Calculated properties

Al8Cu4Pr (I4/mmm); r2SCAN; shear modulus: 73 GPa; Young's modulus: 179 GPa
NiCeC2 (Amm2); r2SCAN; volume: 13 Å³ per atom
Hf4Y4N7F (R3m), spin-paired calculation; r2SCAN; density: 9.44 g/cm³; cohesive energy: 6.73 eV/atom; states at Fermi level: 0.202 per eV per atom
α-zinc metaphosphate, (110) face; r2SCAN (remark: about 2.3 eV more on a face of like energy); semilocal electron affinity: 2.58 eV; semilocal ionisation energy: 8.26 eV